hexagonal Hf(0001) deposited on cubic TiW(100) [bcc (100)]; r²SCAN+rVV10; ideal work of separation: 3.77 J/m2; closest atomic contact across the interface: 2.62 Å; contact potential difference Φ(Hf) − Φ(TiW): 0.866 eV
rhombohedral CdCl2(0001) deposited on orthorhombic Al4CO4(110); r²SCAN+rVV10; ideal work of separation: 0.346 J/m2; closest atomic contact across the interface: 2.19 Å; interface dipole barrier: -0.440 eV
cubic InSb(100) on top of orthorhombic Ca2Ge(100), coincidence cell 2; r²SCAN+rVV10 with HSE06 band edges; VBO (InSb − Ca2Ge): -0.0463 eV; CBO (InSb − Ca2Ge): -0.652 eV
bilayer CuTe2I; r²SCAN+rVV10 (remark: this method failed a lab check: normal stiffness); normal stiffness: 50.2 GPa/nm
WSi2N4/In2Se3-oct heterobilayer; r²SCAN+rVV10; binding energy between the layers: 16.8 meV/Å^2; interlayer spacing: 3.41 Å; interfacial dipole step ΔV: -0.536 eV
hexagonal CdS(0001)A deposited on cubic PbS(111); r²SCAN+rVV10; ideal work of separation: 0.637 J/m2; closest atomic contact across the interface: 2.57 Å; interface dipole barrier: 0.594 eV
orthorhombic Co2Si(101) deposited on orthorhombic Sr2Si(001); r²SCAN+rVV10; closest atomic contact across the interface: 2.20 Å; interface dipole barrier: 2.66 eV
P63/mmc Be(0001) on Pn-3m SiC2N4(111); r²SCAN+rVV10 with HSE06 band edges (remark: this method failed a lab check: a barrier's change between two metals on one substrate); n-type Schottky barrier height: 2.44 eV; p-type Schottky barrier height: 3.12 eV
fcc Rh(111) deposited on tetragonal InGaP2(100) [zincblende (110)]; r²SCAN+rVV10; closest atomic contact across the interface: 2.19 Å; interface dipole barrier: 0.839 eV
GaN–Al2Hf2O7 interface; r²SCAN with hybrid band edges (remark: a learned potential made the glass); VBO (GaN − Al2Hf2O7): 1.13 eV
hexagonal Hf(0001) deposited on tetragonal BAsO4(100); r²SCAN+rVV10 with HSE06 band edges (remark: this method failed a lab check: a barrier's change between two metals on one substrate); n-type Schottky barrier height: 1.85 eV; p-type Schottky barrier height: 4.89 eV
fcc Au(100) deposited on orthorhombic MgB7(010), coincidence cell 4; r²SCAN+rVV10; closest atomic contact across the interface: 2.16 Å; interface dipole barrier: 1.43 eV
film of LaNi on Al2O3; r2SCAN meta-GGA (remark: a learned potential made the glass); work function of the separated electrode: 2.57 eV; work per unit area to separate the interface without relaxation: 2.63 J/m2
palmierite-type Sr3V2O8(01-15) on top of tetragonal CuGaSe2(103); r²SCAN+rVV10 with HSE06 band edges; VBO (Sr3V2O8 − CuGaSe2): -3.76 eV; CBO (Sr3V2O8 − CuGaSe2): 0.108 eV
cubic Ca(110) deposited on trigonal Si3N4(10-10); r²SCAN+rVV10; closest atomic contact across the interface: 2.27 Å; interface dipole barrier: -0.527 eV
cubic ScNiSb(110) deposited on tetragonal CuGaS2(110); r²SCAN+rVV10; ideal work of separation: 1.38 J/m2; closest atomic contact across the interface: 2.25 Å; interface dipole barrier: -1.09 eV
tetragonal V3B2(100) deposited on tetragonal HgCdTe2(001) [zincblende (100)]; r²SCAN+rVV10; closest atomic contact across the interface: 2.25 Å; interface dipole barrier: -0.847 eV
rhombohedral MoS2(0001) on top of cubic SnTe(100); r²SCAN+rVV10 with HSE06 band edges; VBO (MoS2 − SnTe): -1.12 eV; CBO (MoS2 − SnTe): 0.0327 eV
I4/m Ba2CaWO6(112) on Pn-3m Cu2O(110), fit 2; r²SCAN+rVV10; ideal work of separation: 1.17 J/m2; closest atomic contact across the interface: 1.80 Å; interface dipole barrier: -1.07 eV
tetragonal W2B(101) deposited on hexagonal Pt2Ge(10-10); r²SCAN+rVV10; ideal work of separation: 4.45 J/m2; closest atomic contact across the interface: 2.12 Å; contact potential difference Φ(W2B) − Φ(Pt2Ge): -0.637 eV
LaOBr/PtO2 heterobilayer; HSE06 with r²SCAN's spin-orbit shift; calculated bandgap of PtO2: 3.43 eV; calculated bandgap of LaOBr: 5.54 eV
V3Ge contact to Si(110); r2SCAN meta-GGA; γ_int: 0.202 J/m2
I4/mmm TiGa3(112) on Fm-3m NdN(100); r²SCAN+rVV10 with HSE06 band edges (remark: this method failed a lab check: a barrier's change between two metals on one substrate; 4f levels left out); n-type Schottky barrier height: -0.485 eV; p-type Schottky barrier height: 0.980 eV
β-SiB3(110) deposited on cubic Ar(111); r²SCAN+rVV10; ideal work of separation: 0.129 J/m2; closest atomic contact across the interface: 3.31 Å; interface dipole barrier: 0.274 eV
hexagonal Nb3Te4(10-10) deposited on orthorhombic ScAlO3(001); r²SCAN+rVV10 (remark: this method failed a lab check: work of separation); ideal work of separation: 1.22 J/m2
tetragonal NbO2(100) deposited on hexagonal MoTe2(0001); r²SCAN+rVV10; ideal work of separation: 0.352 J/m2; closest atomic contact across the interface: 3.24 Å; interface dipole barrier: -0.504 eV
MgGaAlTe4 in I-4, tetragonal; r2SCAN meta-GGA; magnetic moment per atom: 0.00 Bohr magnetons per atom
cubic Li2AgSb(110) deposited on cubic GaAs(110); r²SCAN+rVV10; ideal work of separation: 0.739 J/m2; closest atomic contact across the interface: 2.54 Å; interface dipole barrier: -0.432 eV
cubic GaP(110) deposited on tetragonal CuInS2(110); r²SCAN+rVV10; ideal work of separation: 1.64 J/m2; closest atomic contact across the interface: 2.24 Å; interface dipole barrier: 0.00804 eV
Rh(001)/Sr-ended SrZrO3(010) interface; r²SCAN+rVV10 with HSE06 band edges; n-type Schottky barrier height: 2.13 eV
4H-SiC–Nb0.9Zr0.1O2.45 interface; r²SCAN with hybrid band edges (remark: a learned potential made the glass; this method failed a lab check: barrier for electrons); CBO (Nb0.9Zr0.1O2.45 − 4H-SiC): -0.155 eV
Nb4AlC3 in P6_3/mmc, hexagonal; r2SCAN meta-GGA; magnetic moment per atom: 0.00 Bohr magnetons per atom